Q: What does r2SCAN meta-GGA give for TlIF6 [R-3m, #166]?
A: The strong optical absorption onset E_onset at 10 μm⁻¹ is 4.073 eV, the reflectance at 589 nm is 8.519 %, the refractive index at a wavelength of 589 nm is 1.824, the imaginary refractive index (589 nm) is 0.000, the refractive index at a wavelength of 193 nm is 1.957 and the imaginary refractive index (193 nm) is 0.105.

Q: What does TASK give for zinc silicon diphosphide [Pna21, #33]?
A: The strong optical absorption onset E_onset at 10 μm⁻¹ is 3.441 eV, the reflectance at 589 nm is 26.17 %, the refractive index at a wavelength of 589 nm is 3.095, the imaginary refractive index (589 nm) is 0.000, the refractive index at a wavelength of 193 nm is 2.222 and the imaginary refractive index (193 nm) is 2.621.
Experiment gives ZnSiP2 (I-42d) a refractive index of 3.06 (at 900 nm, in the basal plane, 300 K).

Task: estimate the EV93 result for Cs2AgRhCl6 [Fm-3m].
Answer: strong optical absorption onset E_onset at 10 μm⁻¹ 2.150 eV, reflectance at 589 nm 30.82 %, refractive index at a wavelength of 589 nm 3.475, imaginary refractive index (589 nm) 0.259, refractive index at a wavelength of 193 nm 1.652 and imaginary refractive index (193 nm) 0.072

Task: estimate the r2SCAN+D4 result for Al2SeSCl2 [Pm, #6] (-1.2% axial strain in the [010] direction).
Answer: strong optical absorption onset E_onset at 10 μm⁻¹ 5.010 eV, reflectance at 589 nm 12.15 %, refractive index at a wavelength of 589 nm 2.070, imaginary refractive index (589 nm) 0.000, refractive index at a wavelength of 193 nm 2.759 and imaginary refractive index (193 nm) 1.578

Q: What does r2SCAN meta-GGA give for zinc metagermanate ilmenite (ε_biax = -1.5% in the (11-20) plane)?
A: The strong optical absorption onset E_onset at 10 μm⁻¹ is 4.816 eV, the reflectance at 589 nm is 11.12 %, the refractive index at a wavelength of 589 nm is 2.000, the imaginary refractive index (589 nm) is 0.000, the refractive index at a wavelength of 193 nm is 2.284 and the imaginary refractive index (193 nm) is 0.341.

Q: What does HSE06 hybrid DFT give for CaSc2HfO6 [P-6m2, #187]?
A: The strong optical absorption onset E_onset at 10 μm⁻¹ is 5.262 eV, the reflectance at 589 nm is 11.87 %, the refractive index at a wavelength of 589 nm is 2.051, the imaginary refractive index (589 nm) is 0.000, the refractive index at a wavelength of 193 nm is 2.364 and the imaginary refractive index (193 nm) is 0.690.

Q: What does BEEF-vdW give for wurtzite-stannite copper zinc silicon selenide?
A: The strong optical absorption onset E_onset at 10 μm⁻¹ is 2.326 eV, the reflectance at 589 nm is 29.62 %, the refractive index at a wavelength of 589 nm is 3.357, the imaginary refractive index (589 nm) is 0.311, the refractive index at a wavelength of 193 nm is 2.058 and the imaginary refractive index (193 nm) is 2.065.

Task: estimate the r2SCAN meta-GGA result for KMoOsO6 [P312, #149] (at the lattice parameters of KCrOsO6).
Answer: strong optical absorption onset E_onset at 10 μm⁻¹ 1.759 eV, reflectance at 589 nm 20.76 %, refractive index at a wavelength of 589 nm 1.952, imaginary refractive index (589 nm) 1.067, refractive index at a wavelength of 193 nm 1.902 and imaginary refractive index (193 nm) 0.507

Task: estimate the r2SCANh result for InWN3 [Pmc21, #26].
Answer: strong optical absorption onset E_onset at 10 μm⁻¹ 2.498 eV, reflectance at 589 nm 35.22 %, refractive index at a wavelength of 589 nm 3.908, imaginary refractive index (589 nm) 0.204, refractive index at a wavelength of 193 nm 2.182 and imaginary refractive index (193 nm) 1.700

Task: estimate the GGA-PBEsol result for MgAg2SiS2TeSe [Cc].
Answer: strong optical absorption onset E_onset at 10 μm⁻¹ 1.505 eV, reflectance at 589 nm 31.28 %, refractive index at a wavelength of 589 nm 3.260, imaginary refractive index (589 nm) 0.911, refractive index at a wavelength of 193 nm 1.790 and imaginary refractive index (193 nm) 1.809

Task: estimate the AK13 result for Na2BeGeP2 [P3m1, #156] (at the lattice parameters of Na2BeGeAs2).
Answer: strong optical absorption onset E_onset at 10 μm⁻¹ 2.857 eV, reflectance at 589 nm 22.37 %, refractive index at a wavelength of 589 nm 2.795, imaginary refractive index (589 nm) 0.000, refractive index at a wavelength of 193 nm 1.664 and imaginary refractive index (193 nm) 1.702

Q: What does r2SCAN meta-GGA give for AgZn2GaO4 [C2, #5]?
A: The strong optical absorption onset E_onset at 10 μm⁻¹ is 2.973 eV, the reflectance at 589 nm is 12.73 %, the refractive index at a wavelength of 589 nm is 2.056, the imaginary refractive index (589 nm) is 0.290, the refractive index at a wavelength of 193 nm is 2.042 and the imaginary refractive index (193 nm) is 0.593.